{"formula": "ScIn₄N₅", "sg": "Cm, monoclinic", "xc": "PBEsol", "B0 [GPa]": 138}
{"formula": "CaCu₂GeSe₄", "sg": "I4̄2m, tetragonal", "xc": "LDA", "theoretical minimum direct energy gap [eV]": 0.552}
{"formula": "ZrNbRuC (112̄0) surface", "sg": "P6̄m2, hexagonal", "case": "4.7 Å thick", "xc": "r²SCAN+SOC", "electronic density of states near the Fermi level (within about 0.2 eV) [states/eV per atom]": 0.723}
{"formula": "SrPt₂Zn₄ (001) surface", "sg": "P4₂/mnm, tetragonal", "case": "10.3 Å thick", "xc": "HSE06", "electronic density of states near the Fermi level (within about 0.2 eV) [states/eV per atom]": 0.247}
{"formula": "Zr₃O (101̄0) surface", "sg": "R3̄c, rhombohedral", "case": "4.8 Å thick", "xc": "HSE06", "theoretical band-gap energy [eV]": 0.00}
{"formula": "Ir₄AgCu", "sg": "Amm2, orthorhombic", "xc": "HSE06", "mean atomic volume [Å^3/atom]": 14.2}
{"formula": "BeHgS₂ (010) surface", "sg": "Pmn2₁, orthorhombic", "case": "22.9 Å thick", "xc": "TM", "remark": "doubtful: it includes the strain energy of another functional's geometry", "surface energy σ [J/m^2]": 0.35}
{"formula": "CsAu₃S₂", "sg": "P3̄m1, trigonal", "case": "P on the S site (PS), 1 out of 12", "xc": "SCAN+rVV10", "cell spin magnetic moment [μB]": 1, "maximum spin magnetic moment on a single atom [μB]": 0.249}
{"formula": "MgLa₂Rh₄Si₃", "sg": "P4̄m2, tetragonal", "case": "neutral La self-interstitial (Laᵢ), 30-atom simulation cell", "xc": "LDA", "electronic density of states near the Fermi level (within about 0.4 eV) [states/eV per atom]": 0.546}
{"formula": "HfGaS", "sg": "P4/nmm, tetragonal", "case": "neutral S self-interstitial (Sᵢ), 48-atom simulation cell", "xc": "r2SCAN", "electronic density of states near the Fermi level (within about 0.4 eV) [states/eV per atom]": 0.241}
{"formula": "Pt₂Ag₃ (110) surface", "sg": "P4₂/m, tetragonal", "case": "8.9 Å thick", "xc": "optB88-vdW", "electronic density of states near the Fermi level (within about 0.2 eV) [states/eV per atom]": 0.606}
{"formula": "Nb2WReSe8", "sg": "Pmm2", "case": "neutral Re-on-Nb antisite (site 2 of 2), 24-atom cell", "xc": "r2SCAN", "electronic density of states near the Fermi level (within about 0.4 eV) [states/eV per atom]": 0.290, "spin polarization near EF [%]": 5.34, "cell spin magnetic moment [μB]": 1.25, "maximum spin magnetic moment on a single atom [μB]": 0.300}